Calculated properties

| Compound | Symmetry | Case | Theory | Remark | Result |
|---|---|---|---|---|---|
| clean amorphous HfO2 surface | - | etch step *HfBr + HBr(g) → *HfBr-Br + H (on 1 O) (HBr splitting its H-Br bond; once the site has reacted with 1 HBr), 1.19 nm² cell | HSE06-D3(BJ)//r2SCAN+rVV10 | not checked against measurements; one patch of a glass that a learned potential made | adsorption energy E_ads prior to reaction, with negative values for exothermic adsorption -0.75 eV |
| orthorhombic Si2CN4 | Aea2 | point defect B_i, with the pure elements as reservoirs | hybrid DFT (HSE06) | a lower state may be missing; not checked against measurements | formation energy at the VBM for charge state -2 10.47 eV; formation energy at the VBM for charge state -3 15.51 eV |
| hydrolysis of the Si–O bond in the SiO2 cluster model Si(OSiH3)3-OSiH3 by H2O in aqueous solution | - | 3 further explicit waters, in pure water, associative path | ωB97M-V/SMD//B3LYP-D4 | this method missed its lab check; the change with temperature is unreliable | effective activation Gibbs energy at 80 °C (maximum rise above the lowest preceding minimum, reactants included) 100.9 kJ mol⁻¹; log10(k_Eyring/s⁻¹) per bond at 80 °C in pure water -2.1; effective activation Gibbs energy at 160 °C (maximum rise above the lowest preceding minimum, reactants included) 118.1 kJ mol⁻¹; log10(k_Eyring/s⁻¹) per bond at 160 °C in pure water -1.3 |
| aqueous cleavage of the Al-N bond of Al(OH)2(H2O)-NHAl(OH)2(H2O) (a cluster model of AlN) by NH2OH (by its O) | - | 3 further explicit waters, etchant at 1 mol/L, a path on which the metal first binds the new group | ωB97M-V/SMD//B3LYP-D4 | this method missed its lab check; includes the metal's uptake of water; the metal may hold too few waters; forms with a further bridge, which can be much lower, were left out | reactant complex (RC) electronic energy relative to infinitely separated reactants -93.1 kJ mol⁻¹; electronic energy of the first transition structure (Al–O formation accompanied by H transfer) measured from the reactants at infinite separation -45.5 kJ mol⁻¹; electronic energy of the intermediate (bond intact, new non-water ligand on the metal) relative to separated reactants -97.8 kJ mol⁻¹; ΔE_elec of the Al–N bond-breaking transition state TS2 vs. separated reactants -37.5 kJ mol⁻¹; relative electronic energy of the product complex (separated reactants set to zero) -131.3 kJ mol⁻¹ |
| Si substitution for Ni at the (110) TB in MnP-type NiSi | - | one antisite atom per 0.68 nm² | RPBE | not checked against measurements; the fracture surfaces are metastable | Rice-Wang embrittlement energy per antisite atom, negative if embrittling, antisite atom at the most stable site of either fracture surface -1.59 eV |
| Si2H6 adsorbed on Si(110), with one H on each top Si atom | - | coverage 0.80 per nm², intact | r2SCAN+rVV10 | some Bader basins are ill defined | net Bader charge of the adsorbate 0.00 e |
| methyl-functionalized amorphous SiO2 (model of SiOCH) with 2.8 Si-CH3/nm² and 1.4 OH/nm² | - | reaction O-H* + Ru(acac)2(CO)2 → O-Ru(acac)(CO)2* + Hacac (Ru(acac)2(CO)2 = bis(acetylacetonato)dicarbonylruthenium), 1.45 nm² cell, gas at 10 Pa | transition-state theory on ωB97M-V//r2SCAN+rVV10 | r2SCAN+rVV10 missed its lab check on sticking probabilities; one patch of a glass that a learned potential made; the product can fall back, so it assumes a further step that takes 1 s; the slab may have a lower form | lg(r_net / s⁻¹) per site, competing pathways excluded, T = 150 °C -9.0; lg(r_net / s⁻¹) per site, competing pathways excluded, T = 250 °C -9.0; lg(r_net / s⁻¹) per site, competing pathways excluded, T = 350 °C -7.3; lg(r_net / s⁻¹) per site, competing pathways excluded, T = 450 °C -6.1 |
| hafnon (HfSiO4) | - | point defect P_Si, charge -2, spin 1/2, about C1 symmetry, nucleus: Si with 4 O at 1.66 to 1.75 Å and 1 P at 2.44 Å, 2.44 Å from the atom with the most spin | hybrid DFT (HSE06) | this charge is never the stable one | integrated spin magnetization in the atom's Voronoi volume 0.040 electrons; integrated s spin density inside the atomic PAW sphere 0.005 electrons; site-projected net spin of p character (PAW sphere) 0.012 electrons; d contribution to the site's PAW-sphere spin magnetisation 0.006 electrons |